First-principles data

| Crystal | Space group | Case | Theory | Remark | top zone-centre optical mode [cm^-1] |
|---|---|---|---|---|---|
| Ni5Ag | P4/mmm | on the lattice of Pd5Ag | PET-OMat-S (machine-learned potential) | doubtful: a control may not isolate what it is meant to, or may not be quite as described; without LO-TO splitting | 193 |
| Al₂CS | I4̄2d, No. 122 | - | PBEsol | without LO-TO splitting | 767 |
| hcp Cd | P6₃/mmc, No. 194 | at 1.5 GPa | PET-OMat-S (machine-learned potential) | doubtful: it relaxed to a cell whose proportions differ from the given one's by over 8%; without LO-TO splitting | 121 |
| CsRbAuBi intermetallic | Ama2, No. 40 | - | r2SCAN | without LO-TO splitting | 146 |